Simulation summary

According to r2SCAN + Kubo-Greenwood on PBEsol geometries, Si randomly substituted for Co in orthorhombic Co2 Si1 (Pnma, No. 62) (9% Co-site defects, equivalent to 6.2 in every 100 lattice sites, spins initialized ferromagnetically, lattice vibrations neglected, direction-averaged) (remark: may be somewhat high, as the method gives the perfect crystal a resistivity too; the host has few or slow carriers, so it may be off severalfold; any ferromagnetism of this host is weak, and may not be real; this functional tends to overestimate metals' moments) has a ρ0↑ (↑ = spin parallel to the starting moments) of 230 uOhm cm and a residual resistivity ρ_↓ of the spin channel antiparallel to the initial magnetic moments of 740 uOhm cm.
According to PBEsol + Kubo-Greenwood, randomly placed interstitial C atoms in CoSi2 (Fm-3m) (12.1 per 100 lattice sites, begun on the site that a DFT search chose, begun with parallel moments, atoms at rest, averaged over directions) (remark: not checked against measurements; the interstitials may not be on their most stable site; another site could change it twofold or more; many defects may have changed form on relaxing; some light atoms bonded to each other; not fully relaxed) has a ρ0↑ (↑ = spin parallel to the starting moments) of 280 uOhm cm and a residual resistivity ρ_↓ of the spin channel antiparallel to the initial magnetic moments of 280 uOhm cm.
According to PBEsol + Kubo-Greenwood, randomly placed Ni atoms on Al sites in Ni3Al (Pm-3m) (2.9 per 100 lattice sites, or 12% of the Al sites, begun with parallel moments, atoms at rest, averaged over directions) (remark: the extrapolation to zero broadening is over 20% unsure; spin-orbit coupling, which is left out, would probably raise it; functionals differ widely on it; any ferromagnetism of this host is weak, and may not be real) has a ρ0↑ (↑ = spin parallel to the starting moments) of 66 uOhm cm and a residual resistivity ρ_↓ of the spin channel antiparallel to the initial magnetic moments of 83 uOhm cm.
At the r2SCAN + Kubo-Greenwood on PBEsol geometries level, Ta randomly substituted for Al in cubic Al1 Ni1 (Pm-3m, No. 221) (6% Al-site defects, equivalent to 2.8 in every 100 lattice sites, spins initialized ferromagnetically, lattice vibrations neglected, direction-averaged) (remark: this functional tends to overestimate metals' moments) shows a ρ0↑ (↑ = spin parallel to the starting moments) of 59 uOhm cm and a residual resistivity ρ_↓ of the spin channel antiparallel to the initial magnetic moments of 59 uOhm cm.